First-principles data

Formula & Space group & System & Theory & Remark & Result \\
\hline
PdLaGeN & P4/nmm & (100) facet, 3.9 Å thick film & vdW-DF-cx & doubtful & density of states N(E) averaged over approximately E$_F$ ± 0.2 eV 0.384 states/eV per atom \\
MgRh5Zn4 & P4/mmm & (110) surface, 8.5 Å film & BLYP & doubtful & density of states N(E) averaged over approximately E$_F$ ± 0.2 eV 0.798 states/eV per atom \\
Sc4RhInGa2 & R-3m & (10-10) surface, 6.8 Å film & DFT-HSE06 & - & density of states N(E) averaged over approximately E$_F$ ± 0.2 eV 0.462 states/eV per atom \\
ordered InAs$_{0.25}$Sb$_{0.75}$ & C2/m & (010) facet, 4.2 Å thick film & DFT-HSE06 & doubtful & density of states N(E) averaged over approximately E$_F$ ± 0.2 eV 0.220 states/eV per atom \\
Ni$_4$Cr & I4/m & (100) facet, 8.3 Å thick film & optB88-vdW & doubtful & density of states N(E) averaged over approximately E$_F$ ± 0.2 eV 1.354 states/eV per atom \\
Sr2PtNiO6 & R-3 & (11-20) surface, 11.1 Å film & DFT-PBEsol & - & density of states N(E) averaged over approximately E$_F$ ± 0.2 eV 0.638 states/eV per atom \\
Ti3CN2 & Cmcm & (001) surface, 8.5 Å film & DFT-PBEsol & - & density of states N(E) averaged over approximately E$_F$ ± 0.2 eV 0.313 states/eV per atom \\
Ni$_2$PdCo$_3$ & P4/mmm & - & DFT-r2SCAN & - & density of states N(E) averaged over approximately E$_F$ ± 0.2 eV 0.788 states/eV per atom; spin polarization P close to the Fermi level -64.99 %; maximum local spin moment 2.000 μB \\
Al$_4$Ir$_5$W & P4/mmm & - & DFT-PBEsol & - & density of states N(E) averaged over approximately E$_F$ ± 0.2 eV 0.292 states/eV per atom \\
Hf2CoSn & P21/m & (100) surface, 10.9 Å film & DFT-HSE06 & - & density of states N(E) averaged over approximately E$_F$ ± 0.2 eV 0.507 states/eV per atom \\
PtSrGe & P2$_1$3 & (001) facet, 13.2 Å thick film & DFT-HSE06 & - & density of states N(E) averaged over approximately E$_F$ ± 0.2 eV 0.279 states/eV per atom \\
Cu$_2$Pd$_5$Sb & I4/mmm & (100) facet, 6.1 Å thick film & r2SCAN+SOC & - & density of states N(E) averaged over approximately E$_F$ ± 0.2 eV 0.488 states/eV per atom \\